Simulation summary

Ba6Sc2Al4O15 (space group P2/c), magnesium incorporated on the aluminum sublattice (Mg_Al), Wyckoff site 4g, x = 0.25, y = 0.25, z = 0.05 | HSE06 (remark: further charges may be stable) | charge-state transition level (0/-1) referenced to the VBM 0.73 eV | charge-state transition level (0/-1) under the CBM 4.64 eV
GaN, diffusion of interstitial ruthenium, q = +2 | HSE06 (remark: At the highest saddle the closed shell isn't the lowest electronic state; If the spin changes on the way, to 2 unpaired electrons, the barrier in r2SCAN could be as low as 2.25 eV; If the spin changes on the way, to 2 unpaired electrons, the barrier in HSE06 could be as low as 2.46 eV; this method missed its lab check) | E_m in the (0 0 1) plane 2.81 eV
Sr6Y2Al4O15 (space group C2), oxygen vacancy (V_O), Wyckoff 4c, x = 0.07, y = 0.61, z = 0.69 | r²SCAN with HSE06 band edges (remark: further charges may be stable; From another starting structure this defect rearranged the whole cell, so a lower form exists, its energies are upper limits, and its levels may be wrong) | unpaired electron count at charge +2 0.00 | unpaired electron count at charge +1 1 | unpaired electron count at charge 0 0.00
A-site-ordered perovskite SrCu3Fe4O12 | r2SCAN | Cu–O nearest-neighbor distance 1.93 Å | Fe–O nearest-neighbor distance 1.93 Å | Sr–O nearest-neighbor distance 2.60 Å
Ni2VSn(1 0 -1) (space group C2/m), a half layer of Ni termination above VSn | r2SCAN | azimuthally averaged tensile surface stress 0.5 N/m
1H-CaAlSi(10-10), Ca termination above Si | r2SCAN | work function Φ 1.79 eV
MgCd7Te8 (space group F-43m), magnesium vacancy (V_Mg) | r²SCAN+rVV10 with HSE06 band edges (remark: further charges may be stable) | ZPL energy for electron capture by the -1 charge state 1.06 eV | relaxation energy E_rel (electron capture, initial charge -1) 0.31 eV | mean phonon energy ħω for electron capture at q = -1 11 meV | Huang–Rhys factor (lower bound) for electron capture in the -1 charge state 27.9 | classical CC-diagram barrier to nonradiative electron trapping by a defect of charge -1 0.45 eV | PL peak position for radiative electron capture by the -1 charge state 0.75 eV
Sb2Se3 (space group C2/m), oxygen incorporated on the selenium sublattice (O_Se), 4i site, fractional coordinates 0.12, 0, 0.96, growth regime where this defect forms most readily | r²SCAN+rVV10 with HSE06 band edges | defect formation energy with E_F halfway between the VBM and CBM 0.85 eV